Calculated properties

With r²SCAN, we obtain for a Si DB with three O nearest neighbours near the Si(001)/SiO$_2$ interface (model #3) (3.6 Å into the amorphous SiO2 from interface 2, total charge 0, reaction: Si-H + HF → Si-F + H2) (remark: one path at one site in one model; not checked against measurements) an initial-state energy relative to the isolated neutral passivated site and gas-phase HF of -0.45 eV, an energy of the final state with respect to the neutral passivated site alone and a free HF molecule of -1.41 eV and a total-energy change from separated reactants to separated products of -1.48 eV.
With HISS, we obtain for a Si dangling bond (backed by three Si, a model of the Pb1 centre) near the interface of Si$_4$O$_5$N$_2$ on (001)-oriented Si (1.0 Å into the Si from interface 2, total charge 0, reaction: Si-H + HF → Si-F + H2) (remark: one path at one site in one model; not checked against measurements) an initial-state energy relative to the isolated neutral passivated site and gas-phase HF of 0.43 eV, a TS energy vs. isolated neutral passivated site + HF(g) of 1.97 eV, an energy of the final state with respect to the neutral passivated site alone and a free HF molecule of 0.00 eV and a total-energy change from separated reactants to separated products of -0.61 eV.
Calculations on an undercoordinated Si atom with three C neighbours near the interface of 4H-SiC/SiO$_2$ on the polar faces of the 4H-SiC (0.8 Å into the 4H-SiC from interface 1, the Si face, (0001), of 4H-SiC against SiO2, total charge 0, reaction: Si-H + HF → Si-F + H2) with HSE06 (remark: one path at one site in one model; not checked against measurements) yield an initial-state energy relative to the isolated neutral passivated site and gas-phase HF of -0.21 eV, a TS energy vs. isolated neutral passivated site + HF(g) of 1.32 eV, an energy of the final state with respect to the neutral passivated site alone and a free HF molecule of -0.69 eV and a total-energy change from separated reactants to separated products of -0.83 eV.
Calculations on a Si dangling bond (backed by three N) near the interface of Si3N4 on the polar faces of GaN (1.0 Å into the amorphous Si3N4 from interface 2, the N face, (000-1), of GaN against Si3N4, total charge 0, reaction: Si-H + HF → Si-F + H2) with HISS (remark: one path at one site in one model; not checked against measurements) yield an initial-state energy relative to the isolated neutral passivated site and gas-phase HF of -0.38 eV, a TS energy vs. isolated neutral passivated site + HF(g) of 1.77 eV, an energy of the final state with respect to the neutral passivated site alone and a free HF molecule of -0.23 eV and a total-energy change from separated reactants to separated products of -1.32 eV.